## VMoO5 in Cm, (010) surface, 7.4 Å film
HSE06 results
ionisation energy: 5.55 eV

## Fr$_{2}$NaInF$_{6}$(110) in #225, film 9.5 angstroms in thickness
PBEsol results
ionisation energy: 7.61 eV

## HgVO$_{3}$ in #2, 2D slab, 1L
r²SCAN+rVV10 results
ionisation energy: 8.05 eV

## SnSiGe$_{2}$(110) in #44, 11.8 Å thick hydrogen-passivated film
r²SCAN+rVV10 results
ionisation energy: 4.62 eV

## SrCa$_{2}$Te$_{3}$(010) in #71, film 6.4 angstroms in thickness
r²SCAN+D3(BJ)-ATM results
ionisation energy: 4.98 eV

## ZrSe$_{2}$I$_{2}$ in #12, 2D slab, N = 4 layers
SCAN+rVV10 results
ionisation energy: 5.98 eV

## Pb5Se4Te in I4/mmm, (100) surface, 8.7 Å film
HSE06 results
ionisation energy: 4.89 eV

## SnSi$_{3}$C$_{2}$Ge$_{2}$(11$\bar{2}$0) in #156, film 9.0 angstroms in thickness
PBEsol results
ionisation energy: 4.73 eV

## SiN2 in Pa-3, (110) surface, 4.7 Å film
BEEF-vdW results
ionisation energy: 5.50 eV

## ScSe$_{2}$ in #2, 2D slab, N = 2 layers
r²SCAN+D3(BJ) results
ionisation energy: 6.36 eV

## Pb$_{2}$SeTe(010) in #12, film 4.4 angstroms in thickness
BEEF-vdW results
ionisation energy: 4.98 eV

## ZrPt$_{2}$S$_{6}$ in #12, 2D slab, 1L
rVV10 results
ionisation energy: 6.24 eV

## KClF$_{6}$(11$\bar{2}$0) in #148, film 11.2 angstroms in thickness
PBEsol results
ionisation energy: 8.27 eV

## Sc$_{2}$MoO$_{6}$(001) in #136, film 4.6 angstroms in thickness
PBEsol results
ionisation energy: 4.49 eV

## SnGe$_{4}$Se$_{4}$Te(11$\bar{2}$0) in #160, film 4.0 angstroms in thickness
r2SCAN results
ionisation energy: 5.05 eV

## BaSiF$_{6}$(11$\bar{2}$0) in #166, film 14.4 angstroms in thickness
r²SCAN+SOC results
ionisation energy: 9.19 eV